Formula	Case	Functional	Remark	Total Bader charge of the atoms that came from the gas (at the transition state) [e]	Total Bader charge of the atoms that came from the gas (with the products adsorbed) [e]
(101) surface of α-cristobalite SiO2 with 4.9 fluorine atoms per square nanometer	etch step (*O)2SiF2 + HF(g) → (*O)SiF3 + *OH (HF breaking the Si-O back bond; once the site has reacted with 1 HF), 1.63 nm² cell	r2SCAN+rVV10	charges from the smooth valence density	-0.09	-0.15